Simulation summary

Within Boltzmann equation in r2SCAN+rVV10, ZrCl₂ (zirconium dichloride) (space group P6₃/mmc, no. 194) (temperature: 300) is found to have an average lattice thermal conductivity at 300 K (r2SCAN+rVV10) of 24.5 W/m-K, a minimum over directions of the lattice thermal conductivity κl at 300 K from r2SCAN Boltzmann transport of 1.30 W/m-K, a lattice thermal conductivity anisotropy ratio κ_max/κ_min at 300 K (BTE, r2SCAN) of 27.82, a mean phonon Γ/ω at 300 K (r2SCAN BTE) of 0.40 % and a wave-like tunneling fraction of the lattice thermal conductivity at 300 K from the Boltzmann transport equation with r2SCAN of 0.00 %.

MoO2 (space group P63/mmc) (temperature: 300) was studied in Boltzmann equation in r2SCAN+rVV10, where its average lattice thermal conductivity at 300 K (r2SCAN+rVV10) equals 137.7 W/m-K, its minimum over directions of the lattice thermal conductivity κl at 300 K from r2SCAN Boltzmann transport equals 3.05 W/m-K, its lattice thermal conductivity anisotropy ratio κ_max/κ_min at 300 K (BTE, r2SCAN) equals 67.30, its mean phonon Γ/ω at 300 K (r2SCAN BTE) equals 0.40 % and its wave-like tunneling fraction of the lattice thermal conductivity at 300 K from the Boltzmann transport equation with r2SCAN equals 0.00 %.